Computed values

InGa3As2Sb2 [P3m1], +0.8% equibiaxial strain in (0001) by GGA-PBE → lowest q = 0 optical phonon frequency ν_opt (minus sign if imaginary) 31.18 cm⁻¹
NbWO5 [I4mm], at a pressure of 20 GPa by optB88-vdW → electronic density of states near the Fermi level (within about 0.2 eV) 0.171 states/eV per atom
Cd6S3SeTe2 [Pmm2] by Stillinger-Weber (force field) → bulk modulus K 52 GPa
BaSrTiSnO6 [Pmmm], at a pressure of 2.5 GPa by r²SCAN → V/N 12.9 Å3/atom
CoPtAl6 [P-6m2] by PET-OMat-S (machine-learned potential) → elastic stiffness constant C11 166.6 GPa, elastic stiffness constant C12 174.0 GPa, elastic stiffness constant C13 55.06 GPa, elastic stiffness constant C33 236.4 GPa, elastic stiffness constant C44 29.73 GPa
Mo2VReS8 [Pmm2], +2% equibiaxial strain in (010) by PBE+D3(BJ) → a-axis lattice constant 3.209 angstrom, unit cell dimension b 11.59 angstrom, c-axis lattice parameter 5.550 angstrom, mass per unit volume 5.516 g/cm³, average nearest-neighbor distance 2.378 angstrom, minimum first-shell distance around S 2.353 angstrom
Ga4Al2P3As3 [P3m1] by r²SCAN → hole effective mass (harmonic mean over directions) 0.259 mₑ
defect chalcopyrite ZnGa2S4 [I-4], under biaxial strain of +2% in the (001) plane, other dimensions fixed by PET-OMAD-S+D3(BJ) (machine-learned potential) → strain energy per atom 5.202 meV/atom, mean in-plane stress (negative in compression) 2.021 GPa
IrCuAl4 [Cmmm] by PET-OMat-S (machine-learned potential) → lowest q = 0 optical phonon frequency ν_opt (minus sign if imaginary) -147.0 cm⁻¹
trigonal GeSb4Te7 by PET-OMAD-S (machine-learned potential) (remark: doubtful: it includes the strain energy of another functional's geometry) → formation energy per atom -0.12 eV atom⁻¹ [expt.: formation enthalpy = -135.32 kJ/mol, or -0.11687 eV/atom (layered tetradymite-like, 298 K, silver-saturated, extrapolated from 455-505 K, EMF of galvanic cells)]
Sr2HfRuO6 [I4/m], +0.8% uniaxial strain along [100] by RPBE → electronic density of states near the Fermi level (within about 0.2 eV) 0.292 states/eV per atom, spin polarization near E_F -99.41 %, largest on-site spin moment 1.376 μB, strain energy per atom 0.499 meV/atom, tension-positive uniaxial stress 1.498 GPa
AlAs, uniaxial ε_[111] = -3%, ε_⊥ = 0 by GGA-PBE → ε_s 11.3 [expt.: unstrained AlAs (F-43m): static permittivity = 10.06 (300 K)]
WMn3Co4P4 [Pm], +2.25% equibiaxial strain in (100) by r²SCAN → calculated band-gap energy 0.00 eV
Cd3SSe2 [Imm2] by Stillinger-Weber (force field) → V/N 26.7 Å3/atom
ScFeGa [Amm2] by GGA-PBE → a-axis lattice constant 8.361 angstrom, unit cell dimension b 5.156 angstrom, c-axis lattice parameter 8.766 angstrom
Ba2CoTl2O6 [Cm] by PBE+U → net magnetic moment μ 0.25 μB/atom
Ca2HfMnO6 [Fm-3m] by PBE+U → net magnetic moment μ 0.00 μB/atom
rock-salt CsF [Fm-3m], +1.5% equibiaxial strain in (001) by GGA-PBEsol → calculated E_g^dir 5.549 eV
HfW2VN2 [P4mm], at 4 GPa by GGA-PBE → calculated band-gap energy 0.00 eV
Fe7Co3Pd3Ni [P4mm], +3.6% equibiaxial strain in (001) by MACE-MPA-0 (machine-learned potential) → strain energy per atom 9.257 meV/atom, mean in-plane stress (negative in compression) 3.298 GPa
ordered Ga0.8Al0.2P [Cm], +2% equibiaxial strain in (001) by GGA-PBE → V/N 21.4 Å3/atom
H3ScO3 [P21/c] by PET-OMat-S+D3(BJ) (machine-learned potential) → V/N 8.9 Å3/atom
TaWMoAl [F-43m] by SevenNet-l3i5 (machine-learned potential) → bulk modulus K 237 GPa
TaOS [Pmn21] by DFT-LDA → electronic density of states near the Fermi level (within about 0.2 eV) 0.534 states/eV per atom